{"compound": "Pd₄Cu₃As", "space_group": "#139", "system": "Ga on the As site, 1 in 4", "method": "DFT (r2SCAN)", "electronic DOS in a window of about ±0.4 eV centered on the Fermi energy [states/eV per atom]": 0.361}
{"compound": "Fe₃Si", "space_group": "#225", "system": "Zr on the Fe site (next to 4 Fe and 4 Si), 1 in 24", "method": "DFT (r2SCAN)", "electronic DOS in a window of about ±0.4 eV centered on the Fermi energy [states/eV per atom]": 0.670, "spin polarisation of the electronic states near the Fermi level [%]": -44.67, "net spin magnetization integrated over the cell [μ_B]": 51.91, "highest spin magnetic moment among all atomic sites [μ_B]": 2.767}
{"compound": "In₃GaN₂As₂", "space_group": "#35", "system": "neutral vacant N site, 32-atom cell", "method": "hybrid DFT (HSE06)", "electronic DOS in a window of about ±0.4 eV centered on the Fermi energy [states/eV per atom]": 0.100}
{"compound": "AuAg₂", "space_group": "#71", "system": "Cu on the Au site, 1 in 9", "method": "r2SCAN+SOC", "electronic DOS in a window of about ±0.4 eV centered on the Fermi energy [states/eV per atom]": 0.269}
{"compound": "Ca2IrB", "space_group": "R3m", "system": "neutral Ir vacancy, 28-atom cell", "method": "DFT-PBEsol", "electronic DOS in a window of about ±0.4 eV centered on the Fermi energy [states/eV per atom]": 0.614}
{"compound": "Ti₅TaIr₂", "space_group": "#115", "system": "neutral vacant Ti site (site 2 of 2), 32-atom cell", "method": "DFT (r2SCAN)", "electronic DOS in a window of about ±0.4 eV centered on the Fermi energy [states/eV per atom]": 1.074}
{"compound": "rock-salt InSe", "system": "Ru on the In site, 1 in 16", "method": "hybrid DFT (HSE06)", "electronic DOS in a window of about ±0.4 eV centered on the Fermi energy [states/eV per atom]": 0.339}
{"compound": "ScRuPtSn", "space_group": "#119", "system": "Ge on the Sn site, 1 in 8", "method": "hybrid DFT (HSE06)", "electronic DOS in a window of about ±0.4 eV centered on the Fermi energy [states/eV per atom]": 0.206}
{"compound": "Y₅Cd", "space_group": "#123", "method": "DFT-PBEsol", "electronic DOS in a window of about ±0.4 eV centered on the Fermi energy [states/eV per atom]": 1.399, "Voigt–Reuss–Hill shear modulus [GPa]": 23.96, "Young's modulus (Voigt–Reuss–Hill average) [GPa]": 61.16, "stiffness matrix element C11 [GPa]": 76.42, "stiffness matrix element C12 [GPa]": 20.84, "stiffness matrix element C13 [GPa]": 38.42}
{"compound": "LuCo₃B₂", "space_group": "#191", "method": "EV93", "electronic DOS in a window of about ±0.4 eV centered on the Fermi energy [states/eV per atom]": 0.617}
{"compound": "nine-layer rhombohedral BaRuO₃", "system": "Sn on the Ru site (site 2 of 2), 1 in 6", "method": "DFT-PBEsol", "remark": "doubtful: the average over energy may be far from the value at the Fermi level itself, and can even change the other way", "electronic DOS in a window of about ±0.4 eV centered on the Fermi energy [states/eV per atom]": 0.573}
{"compound": "Pt₂Al₃", "space_group": "#164", "method": "DFT (r2SCAN)", "electronic DOS in a window of about ±0.4 eV centered on the Fermi energy [states/eV per atom]": 0.172}
{"compound": "Nb2Pt2S6TeSe", "space_group": "Cm", "method": "rVV10", "electronic DOS in a window of about ±0.4 eV centered on the Fermi energy [states/eV per atom]": 0.424, "Voigt–Reuss–Hill shear modulus [GPa]": 26.46, "Young's modulus (Voigt–Reuss–Hill average) [GPa]": 66.86, "highest Γ-point phonon frequency of the simulation cell [1/cm]": 385.6, "excess enthalpy over a mechanical mixture of Pm NbPtS₃Se and Pm NbPtS₃Te [meV atom⁻¹]": -1.966, "polycrystalline Poisson's ratio ν (Hill average)": 0.264}
{"compound": "HfTa₅C₆", "space_group": "#123", "system": "Cl on the C site (site 3 of 4), 1 in 24", "method": "DFT-PBEsol", "electronic DOS in a window of about ±0.4 eV centered on the Fermi energy [states/eV per atom]": 0.295}
{"compound": "ScRhGaAl₄", "space_group": "#123", "system": "Zn on the Al site, 1 in 16", "method": "DFT-PBEsol", "electronic DOS in a window of about ±0.4 eV centered on the Fermi energy [states/eV per atom]": 0.291}
{"compound": "La4Si3", "space_group": "I-43d", "system": "neutral La vacancy, 28-atom cell", "method": "DFT-PBEsol", "electronic DOS in a window of about ±0.4 eV centered on the Fermi energy [states/eV per atom]": 0.758}
{"compound": "Nb2Ir9Rh", "space_group": "P4/mmm", "method": "DFT-PBEsol", "electronic DOS in a window of about ±0.4 eV centered on the Fermi energy [states/eV per atom]": 0.792, "Voigt–Reuss–Hill shear modulus [GPa]": 215.5, "Young's modulus (Voigt–Reuss–Hill average) [GPa]": 536.1, "stiffness matrix element C11 [GPa]": 567.7, "stiffness matrix element C12 [GPa]": 239.2, "stiffness matrix element C13 [GPa]": 237.7}
{"compound": "Mg₂Au₃Bi", "space_group": "#123", "system": "Ge on the Bi site, 1 in 4", "method": "r2SCAN+SOC", "electronic DOS in a window of about ±0.4 eV centered on the Fermi energy [states/eV per atom]": 0.363}
{"compound": "La₂AgSi", "space_group": "#11", "system": "neutral vacant Ag site, 32-atom cell", "method": "hybrid DFT (HSE06)", "electronic DOS in a window of about ±0.4 eV centered on the Fermi energy [states/eV per atom]": 0.767}
{"compound": "Mg₁₄AgIn", "space_group": "#123", "method": "WC", "electronic DOS in a window of about ±0.4 eV centered on the Fermi energy [states/eV per atom]": 0.417}
{"compound": "La₂Au₃Al₄Si₂", "space_group": "#65", "system": "neutral La interstitial, 33-atom cell", "method": "DFT-PBEsol", "electronic DOS in a window of about ±0.4 eV centered on the Fermi energy [states/eV per atom]": 0.335}
{"compound": "HfNbSn₂S₈", "space_group": "#156", "method": "DFT-PBEsol", "electronic DOS in a window of about ±0.4 eV centered on the Fermi energy [states/eV per atom]": 0.207}
{"compound": "Sr₂Au₂Ge₃", "space_group": "#11", "system": "neutral Au interstitial, 28-atom cell", "method": "hybrid DFT (HSE06)", "electronic DOS in a window of about ±0.4 eV centered on the Fermi energy [states/eV per atom]": 0.260}
{"compound": "Ta5Ti3C8", "space_group": "R3m", "method": "DFT-PBEsol", "electronic DOS in a window of about ±0.4 eV centered on the Fermi energy [states/eV per atom]": 0.288}
{"compound": "Hf₂Ta₂V₃C₇", "space_group": "#160", "system": "N on the C site (site 5 of 7), 4.76% N", "method": "r2SCAN-L", "electronic DOS in a window of about ±0.4 eV centered on the Fermi energy [states/eV per atom]": 0.358}
{"compound": "Pd₃Au₈", "space_group": "#12", "system": "neutral Au interstitial, 33-atom cell", "method": "r2SCAN+D3(BJ)-ATM", "electronic DOS in a window of about ±0.4 eV centered on the Fermi energy [states/eV per atom]": 0.308}
{"compound": "Ti₃TaGe₂Si₆", "space_group": "#21", "system": "neutral vacant Si site (14-fold site), 24-atom cell", "method": "hybrid DFT (HSE06)", "electronic DOS in a window of about ±0.4 eV centered on the Fermi energy [states/eV per atom]": 0.332}
{"compound": "NbSi₇C₈", "space_group": "#115", "system": "Ge on the Si site (site 3 of 3), 1 in 14", "method": "GFN1-xTB (tight binding)", "electronic DOS in a window of about ±0.4 eV centered on the Fermi energy [states/eV per atom]": 0.342}
{"compound": "MgIn₂VO₆", "space_group": "#146", "system": "neutral vacant In site (site 2 of 2), 40-atom cell", "method": "DFT (r2SCAN)", "remark": "doubtful: the cell's symmetry or starting geometry may have kept it from a lower structure", "electronic DOS in a window of about ±0.4 eV centered on the Fermi energy [states/eV per atom]": 0.114, "spin polarisation of the electronic states near the Fermi level [%]": 73.12}
{"compound": "IrRh₄Al₅", "space_group": "#123", "system": "neutral vacant Al site (site 2 of 3), 40-atom cell", "method": "MS-PBEl", "electronic DOS in a window of about ±0.4 eV centered on the Fermi energy [states/eV per atom]": 0.192}
{"compound": "Mg₂Pt₄AlSi₃", "space_group": "#115", "system": "neutral Pt on the Si site (8-fold site), 40-atom cell", "method": "LAK", "electronic DOS in a window of about ±0.4 eV centered on the Fermi energy [states/eV per atom]": 0.321}
{"compound": "Ag₅Cu₃", "space_group": "#123", "system": "Pb on the Ag site (site 2 of 3), 1 in 20", "method": "DFT-PBEsol", "remark": "doubtful", "electronic DOS in a window of about ±0.4 eV centered on the Fermi energy [states/eV per atom]": 0.305}